First-principles data

SiSn (space group Imm2), (010) surface, 7.4 Å film, hydrogen-capped / PBE / conduction band minimum below the vacuum level 3.77 eV
MoSeTe (space group P3m1), sheet, 3 layers / LDA (remark: doubtful) / conduction band minimum below the vacuum level 4.67 eV
InSb3Te6 (space group Cm), 2D form, 2 layers / PBE+D3(BJ) (remark: doubtful) / conduction band minimum below the vacuum level 4.74 eV
CdTeMoO6 (space group P-42_1m), 2D form, 1 layer / HSE06@PBE / conduction band minimum below the vacuum level 4.32 eV